DFT results

formula & method & remark & result \\
\hline
melt-quenched amorphous Si0.63B0.29Al0.08O0.511N0.87 & r2SCAN with HSE06's shift & a learned potential made the glass & calculated Tauc band gap 4.71 eV; refractive index at a wavelength of 633 nm 1.831 \\
melt-quenched amorphous (SiO2)0.742(P2O5)0.17(Al2O3)0.088 & r2SCAN with HSE06's shift & a learned potential made the glass & calculated Tauc band gap 7.56 eV; refractive index at a wavelength of 633 nm 1.490 \\
melt-quenched amorphous Ag5Sb19Te46Se30 (at.%) & r2SCAN with HSE06's shift & a learned potential made the glass; this method failed a lab check: Tauc gap, between like materials & calculated Tauc band gap 0.670 eV \\
amorphous Lu50Zr31Hf19 oxide & r2SCAN with HSE06's shift & a learned potential made the glass & calculated Tauc band gap 5.31 eV; refractive index at a wavelength of 633 nm 2.063 \\
melt-quenched amorphous (ZrO2)0.734(Nb2O5)0.165(Al2O3)0.101 & r2SCAN with HSE06's shift & a learned potential made the glass & calculated Tauc band gap 4.39 eV; refractive index at a wavelength of 633 nm 2.150 \\
melt-quenched amorphous Sn6Ge28Te45Se21 (at.%) & r2SCAN with HSE06's shift & a learned potential made the glass; this method failed a lab check: Tauc gap, between like materials & calculated Tauc band gap 0.596 eV \\
amorphous Ge36As21Se25S18 & r2SCAN with HSE06's shift & a learned potential made the glass; this method failed a lab check: Tauc gap, between like materials & calculated Tauc band gap 0.984 eV \\
melt-quenched amorphous (La2O3)0.427(ZrO2)0.387(Y2O3)0.185 & r2SCAN with HSE06's shift & a learned potential made the glass & calculated Tauc band gap 5.16 eV; refractive index at a wavelength of 633 nm 2.097 \\
amorphous Hf43Ta30Lu27 oxide & r2SCAN with HSE06's shift & a learned potential made the glass & calculated Tauc band gap 5.05 eV; refractive index at a wavelength of 633 nm 2.063 \\
melt-quenched amorphous Ge50Te12Se38 (at.%) & r2SCAN with HSE06's shift & a learned potential made the glass; this method failed a lab check: Tauc gap, between like materials & calculated Tauc band gap 0.630 eV \\
melt-quenched amorphous In20Sb38Te27Se15 (at.%) & r2SCAN with HSE06's shift & a learned potential made the glass; this method failed a lab check: Tauc gap, between like materials & calculated Tauc band gap 0.290 eV \\
melt-quenched amorphous (Al2O3)0.67(Ta2O5)0.165(ZrO2)0.165 & r2SCAN with HSE06's shift & a learned potential made the glass & calculated Tauc band gap 5.02 eV; refractive index at a wavelength of 633 nm 1.826 \\
amorphous Si66Zr19La15 oxynitride with 35% N & r2SCAN with HSE06's shift & a learned potential made the glass & calculated Tauc band gap 4.30 eV; refractive index at a wavelength of 633 nm 1.938 \\
melt-quenched amorphous Al0.59Zr0.26Hf0.1Y0.05O0.738N0.628 & r2SCAN with HSE06's shift & a learned potential made the glass & calculated Tauc band gap 3.64 eV; refractive index at a wavelength of 633 nm 2.191 \\
melt-quenched amorphous Ge17Se63S20 (at.%) & r2SCAN with HSE06's shift & a learned potential made the glass; this method failed a lab check: Tauc gap, between like materials & calculated Tauc band gap 1.83 eV \\
amorphous La58Al8Te34 oxide & r2SCAN with HSE06's shift & a learned potential made the glass & calculated Tauc band gap 3.82 eV; refractive index at a wavelength of 633 nm 2.032 \\
melt-quenched amorphous Ge20As26Se54 (at.%) & r2SCAN with HSE06's shift & a learned potential made the glass; this method failed a lab check: Tauc gap, between like materials & calculated Tauc band gap 1.50 eV \\
melt-quenched amorphous Hf0.62Sr0.38O1.178N0.295 & r2SCAN with HSE06's shift & a learned potential made the glass & calculated Tauc band gap 3.97 eV; refractive index at a wavelength of 633 nm 2.070 \\
melt-quenched amorphous (Ta2O5)0.302(HfO2)0.561(Al2O3)0.137 & r2SCAN with HSE06's shift & a learned potential made the glass & calculated Tauc band gap 4.93 eV; refractive index at a wavelength of 633 nm 2.029 \\
melt-quenched amorphous Si0.57Al0.43O0.731N0.703 & r2SCAN with HSE06's shift & a learned potential made the glass & calculated Tauc band gap 4.84 eV; refractive index at a wavelength of 633 nm 1.829 \\
melt-quenched amorphous Ta₀.₄₄Si₀.₂₉Al₀.₂₁Ti₀.₀₆O₂.₁₁₅ & r2SCAN with HSE06's shift & a learned potential made the glass & calculated Tauc band gap 4.71 eV; refractive index at a wavelength of 633 nm 1.803 \\
melt-quenched amorphous (La2O3)0.19(ZrO2)0.345(MgO)0.25(HfO2)0.214 & r2SCAN with HSE06's shift & a learned potential made the glass & calculated Tauc band gap 5.26 eV; refractive index at a wavelength of 633 nm 2.042 \\
melt-quenched amorphous (Ta2O5)0.63(GeO2)0.319(Bi2O3)0.05 & r2SCAN with HSE06's shift & a learned potential made the glass & calculated Tauc band gap 4.66 eV; refractive index at a wavelength of 633 nm 2.013 \\
melt-quenched amorphous Hf0.8Zr0.2O0.8N0.8 & r2SCAN with HSE06's shift & a learned potential made the glass & calculated Tauc band gap 3.08 eV; refractive index at a wavelength of 633 nm 2.524 \\
melt-quenched amorphous (HfO2)0.698(Nb2O5)0.112(La2O3)0.071(ZrO2)0.118 & r2SCAN with HSE06's shift & a learned potential made the glass & calculated Tauc band gap 4.52 eV; refractive index at a wavelength of 633 nm 2.135 \\
amorphous Si78Ca22 oxynitride with 25% N & r2SCAN with HSE06's shift & a learned potential made the glass & calculated Tauc band gap 5.58 eV; refractive index at a wavelength of 633 nm 1.684 \\
melt-quenched amorphous La0.55Si0.24Zr0.21O0.792N0.622 & r2SCAN with HSE06's shift & a learned potential made the glass & calculated Tauc band gap 3.36 eV; refractive index at a wavelength of 633 nm 2.281 \\
melt-quenched amorphous (GeO2)0.546(TiO2)0.227(Nb2O5)0.031(TeO2)0.196 & r2SCAN with HSE06's shift & a learned potential made the glass & calculated Tauc band gap 4.08 eV; refractive index at a wavelength of 633 nm 1.927 \\
melt-quenched amorphous (SnO2)0.789(WO3)0.158(Ga2O3)0.053 & r2SCAN with HSE06's shift & a learned potential made the glass & calculated Tauc band gap 3.11 eV; refractive index at a wavelength of 633 nm 2.044 \\
melt-quenched amorphous Sb58Se42 (at.%) & r2SCAN with HSE06's shift & a learned potential made the glass; this method failed a lab check: Tauc gap, between like materials & calculated Tauc band gap 0.514 eV \\
melt-quenched amorphous (Ta2O5)0.267(La2O3)0.26(HfO2)0.473 & r2SCAN with HSE06's shift & a learned potential made the glass & calculated Tauc band gap 5.08 eV; refractive index at a wavelength of 633 nm 2.066 \\
melt-quenched amorphous Ge5Si18Te77 (at.%) & r2SCAN with HSE06's shift & a learned potential made the glass; this method failed a lab check: Tauc gap, between like materials & calculated Tauc band gap 0.932 eV \\